{"compound": "Al(CH₃CH(CH₂)CH₃)Br₂(ads) on Al-terminated ZrAl₃(110) in the D0₂₃ structure", "method": "optB88-vdW//rev-vdW-DF2", "remark": "the same calculation in rev-vdW-DF2 missed its lab check on binding energies", "harmonic free energy of adsorption at 10 Pa (200 °C) [eV]": -0.80, "harmonic free energy of adsorption at 10 Pa (300 °C) [eV]": -0.52, "harmonic free energy of adsorption at 10 Pa (400 °C) [eV]": -0.24}
{"compound": "CO₂* on Si-terminated HfSi(210) (cell axes b < c < a)", "method": "optB88-vdW//rev-vdW-DF2", "remark": "the same calculation in rev-vdW-DF2 missed its lab check on binding energies", "harmonic free energy of adsorption at 10 Pa (200 °C) [eV]": -0.23, "harmonic free energy of adsorption at 10 Pa (300 °C) [eV]": 0.02, "harmonic free energy of adsorption at 10 Pa (400 °C) [eV]": 0.26}
{"compound": "CpAl(CH₃CH(CH₂)CH₃)2 on Al/Ru-terminated RuAl(110)", "method": "rev-vdW-DF2", "remark": "this method missed its lab check on binding energies; an adsorbate's ring lies on the surface, and has nearly left its metal", "harmonic free energy of adsorption at 10 Pa (200 °C) [eV]": -1.86, "harmonic free energy of adsorption at 10 Pa (300 °C) [eV]": -1.50, "harmonic free energy of adsorption at 10 Pa (400 °C) [eV]": -1.15}
{"compound": "Mo(C₆H₆)₂ adsorbed on the Mo (111) facet", "method": "r²SCAN+rVV10//rev-vdW-DF2", "remark": "the same calculation in rev-vdW-DF2 missed its lab check on binding energies", "harmonic free energy of adsorption at 10 Pa (300 °C) [eV]": -0.29, "harmonic free energy of adsorption at 10 Pa (400 °C) [eV]": -0.04}
{"compound": "SiH₂Cl₂ adsorbed on the Rh (100) facet", "method": "rev-vdW-DF2", "remark": "this method missed its lab check on binding energies; some starts fell apart, so it may be short-lived", "harmonic free energy of adsorption at 10 Pa (200 °C) [eV]": 0.52, "harmonic free energy of adsorption at 10 Pa (300 °C) [eV]": 0.75, "harmonic free energy of adsorption at 10 Pa (400 °C) [eV]": 0.98}
{"compound": "PH3 adsorbed on Si-terminated hexagonal MoSi2(10-11)", "method": "RPBE//rev-vdW-DF2", "remark": "the same calculation in rev-vdW-DF2 missed its lab check on binding energies", "harmonic free energy of adsorption at 10 Pa (200 °C) [eV]": 0.82, "harmonic free energy of adsorption at 10 Pa (300 °C) [eV]": 1.06, "harmonic free energy of adsorption at 10 Pa (400 °C) [eV]": 1.30}
{"compound": "HfF₄ on the mixed hafnium/nitrogen-terminated HfN (100) surface", "method": "optB88-vdW//rev-vdW-DF2", "remark": "the same calculation in rev-vdW-DF2 missed its lab check on binding energies", "harmonic free energy of adsorption at 10 Pa (200 °C) [eV]": -2.13, "harmonic free energy of adsorption at 10 Pa (300 °C) [eV]": -1.87, "harmonic free energy of adsorption at 10 Pa (400 °C) [eV]": -1.60}
{"compound": "BF3 adsorbed on Pt(111)", "method": "rev-vdW-DF2", "remark": "this method missed its lab check on binding energies", "harmonic free energy of adsorption at 10 Pa (200 °C) [eV]": 0.83, "harmonic free energy of adsorption at 10 Pa (300 °C) [eV]": 1.03, "harmonic free energy of adsorption at 10 Pa (400 °C) [eV]": 1.22}
{"compound": "SiCl3F adsorbed on Si/Ti-terminated Ti5Si3(0001)", "method": "RPBE//rev-vdW-DF2", "remark": "the same calculation in rev-vdW-DF2 missed its lab check on binding energies; the program warned about an electronic state", "harmonic free energy of adsorption at 10 Pa (200 °C) [eV]": 0.24, "harmonic free energy of adsorption at 10 Pa (300 °C) [eV]": 0.49, "harmonic free energy of adsorption at 10 Pa (400 °C) [eV]": 0.74}
{"compound": "CH3Cl adsorbed on Al-terminated Ni2Al3(10-11)", "method": "rev-vdW-DF2", "remark": "this method missed its lab check on binding energies", "harmonic free energy of adsorption at 10 Pa (200 °C) [eV]": 0.59, "harmonic free energy of adsorption at 10 Pa (300 °C) [eV]": 0.80, "harmonic free energy of adsorption at 10 Pa (400 °C) [eV]": 1.00}
{"compound": "AlF/NiAl(100) (Al-terminated)", "method": "r²SCAN+rVV10//rev-vdW-DF2", "remark": "the same calculation in rev-vdW-DF2 missed its lab check on binding energies", "harmonic free energy of adsorption at 10 Pa (200 °C) [eV]": -1.70, "harmonic free energy of adsorption at 10 Pa (300 °C) [eV]": -1.47, "harmonic free energy of adsorption at 10 Pa (400 °C) [eV]": -1.24}
{"compound": "cyclo[CH₂CH₂CH₂CH₂CH₂CH₂CH₂CH₂]/θ-CuAl₂(101), Al/Cu termination", "method": "rev-vdW-DF2", "remark": "this method missed its lab check on binding energies", "harmonic free energy of adsorption at 10 Pa (200 °C) [eV]": 0.71, "harmonic free energy of adsorption at 10 Pa (300 °C) [eV]": 0.95, "harmonic free energy of adsorption at 10 Pa (400 °C) [eV]": 1.19}